Computed values

## •N≡Ga3 dangling bond with an added F, near the interface of SiO2 on polar-face GaN, 1.1 Å into the GaN from interface 2, the N face, (000-1), of GaN against SiO2
r2SCAN results
remark: one site in one model; the site was built around H, so may be tight; a lower structure may be missing; not checked against measurements
binding energy (positive if bound) relative to interstitial F 4.9 Å into the GaN, Fermi level at mid-gap of GaN: 1.24 eV

## an N dangling bond (backed by three Ga) with added F near the interface of Si3N4 on the polar faces of GaN, 1.0 Å into the GaN from interface 2, the N face, (000-1), of GaN against Si3N4
r2SCAN results
remark: one site in one model; the site was built around H, so may be tight; a lower structure may be missing; the passivant doesn't stay bonded at the defect; the defect moves or rebonds away from this site; its depth differs with its charge; not checked against measurements
binding energy (positive if bound) relative to interstitial F 4.9 Å into the GaN, Fermi level at mid-gap of GaN: 2.00 eV
binding energy (bound if positive) versus interstitial F at a depth of 4.9 Å in GaN, Fermi energy at the CBM of GaN: 1.77 eV